compound  case  method  remark  result
Ru(0001)-(2×2) with 0.25 ML of O in hcp sites  F atom (bonded to C; one of 6 alike) of intact adsorbed hexafluorobutadiene, coverage 0.99 per nm²  RPBE ΔSCF on r2SCAN+rVV10 geometries  its lab check passed, but had no case like this; at best metastable, as a reacted form is lower; a bond of the surface opens  F 1s binding energy (referenced to the Fermi level, calibrated to one measured line) 685.32 eV
fluorinated α-Al2O3(1-102), with 8.2 terminal F and 8.2 bridging F per nm²  surface F atom (bonded to Al; level with the surface's top heavy atom; one of 10 alike)  r2SCAN ΔSCF on r2SCAN+rVV10 geometries  its lab check passed, but had no case like this; the surface is metastable, as it has a lower form  F 1s core ionization energy (vacuum-level reference, calibrated using one measured peak) 692.83 eV
fluorinated (-111) surface of monoclinic HfO$_{2}$ with 18.3 F atoms per nm²  surface F atom (bonded to 2 Hf; 0.5 Å below the adsorbate-free surface's top heavy atom) beside intact adsorbed SiMe3(NMe2), coverage 0.76 per nm²  HSE06 ΔSCF on r2SCAN+rVV10 geometries  its lab check passed, but had no case like this; the surface is metastable, as it has a lower form; a bond of the surface opens  binding energy E$_{b}$ of the fluorine 1s level with respect to the vacuum level of the surface without adsorbates (calibrated to one measured line) 691.92 eV
clean Si(100)-p(2×2) surface with asymmetric dimers  F atom (bonded to Si of the surface; F-surface Si 1.58 Å; one of 2 alike) of reacted NF3 (split into N (on Si) and 3 × F (on Si)), coverage 0.85 per nm²  PBEsol ΔSCF on r2SCAN+rVV10 geometries  other products may be lower  binding energy E$_{b}$ of the fluorine 1s level with respect to the vacuum level of the surface without adsorbates (calibrated to one measured line) 691.17 eV